Simulation summary

crystal; case; functional; remark; infrared intensity lost (per cell, as that of one line of the same height) [km/mol]
(101) surface of α-cristobalite SiO2 with 4.9 Q³ silanols/nm²; "loss peak (mostly the O-H stretch of OH bonded to Hf; the lower in wavenumber of 2 such) in the infrared difference spectrum (after less before, reacting groups only, field normal to the surface, 20 cm-1 line width) of the step Hf-O-H* + SiH3(NiPr2) → Hf-O-SiH3* + HNiPr2 (earlier: HfCl4 binds at O-H and loses Cl as HCl, then H2O replaces the grafted group's Cl with OH, releasing HCl (three times)), cell covering 1.6 square nanometres"; r²SCAN+rVV10; "not checked against measurements; the product may have lower forms"; 9.2
otherwise H-terminated Si(110); loss peak (mostly the Si-H stretch of SiH bonded to three Si) in the infrared difference spectrum (after less before, reacting groups only, field normal to the surface, 20 cm-1 line width) of the step Si2H5* → SiH* + SiH4(g) (at two bonded surface atoms (Si-Si2H5 and Si-H)), cell covering 1.3 square nanometres; r²SCAN+rVV10; "not checked against measurements; this method's intensities are noisy on Si and Ge, and weak ones by twofold or more; the product may have lower forms"; 8.8
hydroxylated α-Al2O3(0001), with 15.3 bridging OH per nm²; loss peak (mostly the O-H stretch of OH bonded to two Al) in the infrared difference spectrum (after less before, reacting groups only, field normal to the surface, 20 cm-1 line width) of the step O-H* + O-MoF5* → (O)2MoF4* + HF (earlier: MoF6 binds at O-H and loses F as HF), 1.4 nm² cell; r²SCAN+rVV10; "not checked against measurements; the product may have lower forms"; 14
β-Si3N4(0001) functionalized with NH2 at 6.0/nm² and NH at 6.0/nm²; loss peak (mostly the N-H stretch of weakly hydrogen-bonded NH bonded to two Si) in the infrared difference spectrum (after less before, reacting groups only, field normal to the surface, 20 cm-1 line width) of the step N-H* + MoCl5 → N-MoCl4* + HCl, cell covering 1.5 square nanometres; r²SCAN+rVV10; "not checked against measurements; the product may have lower forms"; 22
hydroxylated monoclinic HfO2(-111), with 2.3 terminal OH and 2.3 bridging OH per nm²; "loss peak (mostly the O-H stretch of hydrogen-bonded OH bonded to two Hf; the higher in wavenumber of 2 such) in the infrared difference spectrum (after less before, reacting groups only, field normal to the surface, 20 cm-1 line width) of the step (O)2HfCl2* + H2O → (O)2HfCl(OH)* + HCl (earlier: HfCl4 binds at O-H and loses Cl as HCl, then the grafted group loses Cl as HCl to another O-H), 1.3 nm² cell"; r²SCAN+rVV10; "not checked against measurements; the product may have lower forms"; 16
clean Ru(0001) surface; "loss peak (mostly the C-H stretch of CH3 bonded to Ru and Si; the higher in wavenumber of 2 such) in the infrared difference spectrum (after less before, reacting groups only, field normal to the surface, 20 cm-1 line width) of the step Cl* + SiMe3* → SiMe3Cl (earlier: SiMe3Cl dissociates at its bond to Cl), cell covering 1.0 square nanometres"; r²SCAN+rVV10; "not checked against measurements; the product may have lower forms"; 3.5
H-covered 4H-SiC(0001) with bilayer steps; "loss peak (mostly the Si-H stretch of SiH bonded to three C) in the infrared difference spectrum (after less before, reacting groups only, field normal to the surface, 20 cm-1 line width) of the step H* + H* → H2(g) (at an atom of a step's edge and the lower terrace's nearest (C-H and Si-H); with very narrow terraces), 2.6 nm² cell"; r²SCAN+rVV10; "not checked against measurements; the product may have lower forms"; 14